[r²SCAN+rVV10] La6Ge2Te3Se (space group C2/m, no. 12): C46 = -10.1 GPa
[DFT (r2SCAN)] Rb3Au7 (space group Cmmm, no. 65): theoretical band-gap energy = 0.0 eV
[DFT (r2SCAN)] Sr8Ca2Ag (space group Immm, no. 71): Drude plasma energy ħΩ_p = 1.58 eV, root-mean-square Fermi velocity = 2.55 ×10⁵ m/s, figure of merit ρ0λ = 56.6 ×10⁻¹⁶ Ω m², ħω_p,min = 1.15 eV, maximum plasma frequency = 1.92 eV, ρ × λ (best axis) = 41.0 ×10⁻¹⁶ Ω m²
[DFT (r2SCAN)] NiInSn (space group F-43m, no. 216): unscreened Drude plasma energy = 6.94 eV, lowest plasmon energy = 13.56 eV, solar absorptance αs (opaque) = 36 %, T_vis of a 10 nm film = 13 %, average imaginary part of the interband relative permittivity (800–2500 nm) = 12
[r²SCAN+rVV10] C10H8Br2CuN2 (space group C2/c, no. 15): C46 = 1.8 GPa
[DFT (r2SCAN)] Gd4Ru6O19 (space group I23): Drude plasma energy ħΩ_p = 0.81 eV, root-mean-square Fermi velocity = 1.15 ×10⁵ m/s, figure of merit ρ0λ = 97.9 ×10⁻¹⁶ Ω m², transport spin polarization Pt = -100 %
[r²SCAN+rVV10] La2ScTe2S2 (space group I4/mmm, no. 139): ⟨q_Bader⟩(La) = 1.78 e, ⟨q_Bader⟩(Sc) = 1.67 e, ⟨q_Bader⟩(Te) = -1.21 e, ⟨q_Bader⟩(S) = -1.40 e
[r²SCAN+rVV10] CaAl2Se4 (space group I422, no. 97): energy offset between the first and second valence bands = 0.10 eV
[DFT (r2SCAN)] CaPtAl2 (space group R3m, no. 160): theoretical band-gap energy = 0.0 eV
[DFT (r2SCAN)] Sr2Ir4AlGe3 (space group P-4m2, no. 115): volume-specific absorption cross-section σ_abs/V of a small sphere in H₂O (400–700 nm) = 19 μm²/μm³, volume-specific absorption cross-section σ_abs/V of a small sphere in H₂O (700–1350 nm) = 5.8 μm²/μm³
[DFT (r2SCAN)] Mg2Ru2Si (space group P4/mbm): volume per atom = 16 Å³ per atom
[DFT (r2SCAN)] Ba2MgAg3In4 (space group P-4m2, no. 115): principal component of the electric field gradient at the barium site = 3.77 ×10²¹ V/m², η of the EFG at Ba = 0.17, modulus of the barium nuclear quadrupole coupling e²Qq/h = 21.5 MHz, highest nuclear quadrupole resonance frequency of barium = 10.8 MHz, principal component of the electric field gradient at the magnesium site = -0.51 ×10²¹ V/m², η of the EFG at Mg = 0.00